Calculations on an ordered monolayer of the amine C10H6F17N (R-NH2 → RNH2*, R = 1H,1H,2H,2H-perfluorodecyl) on bare Ti(0001) (2.69 molecules per nm², 1 per cell) with rev-vdW-DF2 (remark: r2SCAN+rVV10's magnetism here may be an artefact; without spin, though the layer may be magnetic) yield a number of gauche bonds in the tails of 0 per cell, a mean number of bonds to the surface of 1 per molecule and a bond length from the molecule's N to the surface's Ti of 2.22 Å.

Calculations on Sb migration by the interstitial mechanism in Ti2CN (I41/amd) (an ordered alloy) with DFT-r2SCAN yield a Bader charge of Sb (in the lowest state) of -0.35 e, a magnetic moment of Sb (in the lowest state) of 0 μB, a relaxation volume (in the lowest state) of 28.5 Å³, a shortest Sb-C distance (in the lowest state) of 2.10 Å and a shortest Sb-Ti distance (in the lowest state) of 2.41 Å.

With r2SCAN+rVV10//rev-vdW-DF2, we obtain for adsorbed CHCHCHCHCCHCH → adsorbed CHCHCCHCCHCH + adsorbed H on η2-CuAl(001) with Al/Cu termination, lattice axes labelled so that b < c < a (remark: not checked against measurements) a reaction energy (each species adsorbed separately) of 0.04 eV.

Calculations on a single Mn adatom on the Zn(0001) surface with r2SCAN+rVV10 (remark: functionals disagree on its spin) yield a distance to the nearest Zn atom (at its lowest site) of 2.60 Å, a height above the clean surface's outermost atom (at its lowest site) of 2.04 Å, a Bader charge (at its lowest site) of 0.38 e and a magnitude of its Hirshfeld spin moment (at its lowest site) of 5.19 μB.

Calculations on an O atom (bonded to 1 In and 2 Ga; 2.89 Å from the defect) at an O vacancy (charge +2; the missing O was bonded to 1 In and 2 Ga; nearest metals Ga at 2.0 Å, In at 2.1 Å, In at 2.8 Å, Ga at 3.0 Å and Ga at 3.1 Å) in a-InGaZnO$_4$ obtained at a quenching rate of 270 K ps⁻¹ with HSE06 on r2SCAN geometries (remark: such values missed their lab check; a learned potential made the glass) yield a quadrupole coupling C_Q of ¹⁷O of 5.01 MHz.

Calculations on an O atom (bonded to 4 In; 2.59 Å from the defect) at an O vacancy (charge 0; the missing O was bonded to 3 In and 1 Zn; nearest metals In at 1.6 Å, Zn at 1.8 Å, In at 2.0 Å, In at 2.9 Å and In at 3.7 Å) in amorphous InZnO_x (In/Zn = 2/1) with LAK on r2SCAN geometries (remark: such values missed their lab check; a learned potential made the glass; includes a lasting rearrangement of the glass) yield a quadrupole coupling C_Q of ¹⁷O of 2.45 MHz.

With DFT-r2SCAN, we obtain for V at the Σ5 (210)[001] symmetric tilt grain boundary in bcc Mo (substituting for Mo on the boundary plane, one solute atom per 0.89 nm²) (remark: this method missed its lab check) a segregation energy from a substitutional site in bulk Mo (negative if bound) of 0.00 eV.

With RPBE//rev-vdW-DF2, we obtain for the reaction Cu(P(CH3)3)(Cp)* → Cu(cyclo[CCHCHCHCH])(P(CH3)3)* + H* on Al-terminated θ-CuAl2(001) precovered with 3.3 (Cp) per nm² (1.83 nm² cell) (remark: the surface itself rearranges; the layer rearranges into a higher form than its reference, and a lower one may exist; the search may have missed a lower arrangement of the layer; any barrier to entering the layer is left out) an energy of the transition state relative to the gas-phase reactant of 2.79 eV.

With DFT-PBEsol, we obtain for beryllium telluride (BeTe) (F$\bar{4}$3m) (in tension along [100], other stresses relaxed) a true tensile stress (at 1% tensile strain) of 0.78 GPa, a true tensile stress (at 2.5% tensile strain) of 1.97 GPa, a true tensile stress (at 5% tensile strain) of 4.01 GPa, a true tensile stress (at 7.5% tensile strain) of 6.08 GPa, a true tensile stress (at 10% tensile strain) of 8.14 GPa and a true tensile stress (at 12.5% tensile strain) of 10.2 GPa.

With PBEsol on HSE06 geometries, we obtain for an O vacancy with added N (charge +4; spin moment 1 μB; 0.3 Å into the amorphous In2O3 from the interface; nearest its centre are N at 0.0 Å, O at 1.3 Å and O at 1.4 Å) in a stack of a-HfO$_2$/a-In$_2$O$_3$ stack (remark: atoms' shifts narrowly missed their lab check; one small model of the interface; includes a wider rearrangement of the stack; atoms move off their sites) an initial-state O 1s binding-energy shift caused by the defect (one atom 3.6 Å from the defect's centre) of 0.63 eV, an initial-state O 1s binding-energy shift caused by the defect (one atom 3.7 Å from the defect's centre) of 0.80 eV and an initial-state In 3d binding-energy shift caused by the defect (one atom 3.8 Å from the defect's centre) of 0.33 eV.

With HSE06 ΔSCF on r2SCAN+rVV10 geometries, we obtain for a C atom (bonded to 3 F and C; one of 2 alike) of intact adsorbed hexafluoroacetylacetone (enol) on hydroxylated m-HfO$_2$($\bar{1}$11) with 2.3 terminal OH, 2.3 bridging OH and 2.3 H$_2$O per nm² (coverage 0.76 per nm²) (remark: its lab check passed, but had no case like this; at best metastable, as a reacted form is lower; a bond of the surface opens) a core-level C 1s binding energy (from the vacuum level of the adsorbate-free surface, calibrated to one measured line) of 297.06 eV.

With RPBE//rev-vdW-DF2, we obtain for the surface reaction SiClCH3* → CH3* + SiCl* on the Si termination of HfSi(210) indexed with b < c < a an activation barrier from the adsorbed reactant of 1.41 eV.

Calculations on an Ni atom added to borophosphosilicate glass (3 B : 2 P : 14 Si) (mean over cells' lowest sites) with PBEsol on r2SCAN geometries (remark: not checked against measurements; the glass is a bond-switching model; this method may prefer other sites) yield a transition level above valence band (+1/0) of 3.33 eV and a transition level above valence band (0/-1) of 3.64 eV.

Calculations on an O atom (neighbours Ga at 1.84 Å (which has 4 O), Ga at 1.84 Å (4 O), In at 2.14 Å (7 O)) in amorphous In-Ga oxide (In:Ga = 1:2) (defect-free, quenched sample 3, 1 eV broadening, energy scale calibrated to ZnO's measured peak) with LAK with a full core hole on r2SCAN geometries (remark: not checked against measurements; a learned potential made the glass) yield a peak cross-section of the O K-edge absorption (1st of 3 peaks) of 1.06 Mb, a peak cross-section of the O K-edge absorption (2nd of 3 peaks) of 0.95 Mb and a peak cross-section of the O K-edge absorption (3rd of 3 peaks) of 0.41 Mb.

With DFT-PBEsol, we obtain for P42/nmc tetragonal HfO$_2$ containing 9.38% yttrium and 9.38% vanadium on the metal sites (stress-free, one quasi-random Hf26Y3V3O64 cell) (remark: not checked against measurements; the tetragonal cell is distorted, and is tetragonal only on average; the cell is held, and may deform if free) a mean optical permittivity of 5.32.

Calculations on an ordered monolayer of the phosphonic acid C18H39O3P (R-PO(OH)2 → RPO3H* + H*, R = octadecyl, H* on a surface anion) on bare La$_2$O$_3$(0001) in its hexagonal polymorph (3.74 molecules per nm², 2 per cell) with r2SCAN+rVV10 on rev-vdW-DF2 geometries (remark: not checked against measurements; protons moved, so the layer isn't quite the equation's product; includes a rearrangement of the surface) yield a reaction energy per molecule (from the uncoated surface and the gas, negative if favourable) of -5.27 eV.

Calculations on self-trapped holes (a peroxide at charge +2) in amorphous In-Ga-Zn oxide (In:Ga:Zn = 2:1:3) with HSE06 (relaxed in HSE06) (remark: a learned potential made the glass; not checked against measurements, and a related check on crystals missed) yield a standard deviation over sites at the top of the valence band of the effective correlation energy U of 0.27 eV.

With rev-vdW-DF2//r2SCAN+rVV10, we obtain for the etch step *OH + *OH → *O + H2O(g) (H2O forming from OH and a neighbouring OH; once the site has reacted with 2 HF) on clean RuO$_2$(110) (1.18 nm² cell) (remark: not checked against measurements; a better way to the gas may need less; its electronic state is in doubt; other bonds change too; r2SCAN+rVV10's magnetism here may be an artefact) a desorption energy of the gaseous product of 2.08 eV.

With LAK with a full core hole on r2SCAN geometries, we obtain for an O atom (neighbours Ga at 1.83 Å (which has 4 O), Zn at 1.90 Å (4 O), In at 2.11 Å (6 O)) in amorphous In-Ga-Zn oxide (In:Ga:Zn = 2:1:1) (defect-free, quenched sample 7, 1 eV broadening, energy scale calibrated to ZnO's measured peak) (remark: not checked against measurements; a learned potential made the glass) a peak cross-section of the O K-edge absorption (1st of 3 peaks) of 0.78 Mb, a peak cross-section of the O K-edge absorption (2nd of 3 peaks) of 0.86 Mb and a peak cross-section of the O K-edge absorption (3rd of 3 peaks) of 0.91 Mb.

Calculations on three-coordinate N bonded to three Si atoms in place of a dangling-bond Si near the SiO$_2$/Si(001) boundary (0.8 Å into the Si from interface 2) with TASK (remark: one site in one model; one charge is only metastable; the same calculation in HSE06 missed its lab check) yield a transition level above valence band of Si (-1/-2) of 1.38 eV.

With RPBE//rev-vdW-DF2, we obtain for SiH$_2$Cl$_2$/C54-TiSi$_2$(111) (Si termination, CH$_3$ precoverage 10.3 nm⁻²) (1.36 nm² cell) (remark: the same calculation in rev-vdW-DF2 missed its lab check on clean surfaces; the surface itself rearranges; the layer rearranges into a lower form than its reference; an adsorbed state may be short-lived; the layer has a lower arrangement that the search missed; may include a further rebuilding of the surface; it binds differently on the clean surface) a change in adsorption energy from the clean surface (positive if weaker) of -0.19 eV.

With rev-vdW-DF2, we obtain for the reaction SiH3SiH2* → SiH3* + SiH2* on Ni-terminated δ-Ni2Si(100) (axes b < a < c) precovered with 13.4 Si per nm² (1.05 nm² cell) (remark: not checked against measurements; the surface itself rearranges) a reaction energy (each species adsorbed separately) of -0.39 eV.

Calculations on the hydrogen interstitial paired with phosphorus on the tellurium site in zinc telluride (ZnTe) (F$\bar{4}$3m) (in its lowest form at each charge) with DFT-HSE06 (remark: not checked against measurements) yield a relaxation volume (charge 0) of -3.5 Å³, a slope of the formation energy with tensile biaxial strain in the (001) plane (charge 0) of 10 meV/%, a slope of the formation energy with tensile strain under uniaxial stress along [110] (charge 0, minimum over orientations) of -5 meV/% and a slope of the formation energy with tensile strain under uniaxial stress along [110] (charge 0, maximum over orientations) of 15 meV/%.

Calculations on Li on Mg's site in MgO (Fm-3m) (charge +1, spin 1, about Cs symmetry, nucleus: O with 6 Mg at 2.06 to 2.13 Å, 2.95 Å from the atom with the most spin, mean of 2 alike) with r2SCAN on HSE06 geometries (remark: HSE06, which gave the structure, may spread the hole too far) yield a quadrupole coupling eQVzz/h of ¹⁷O of -0.62 MHz and a net spin on the atom (in its Voronoi cell) of 0.036 electrons.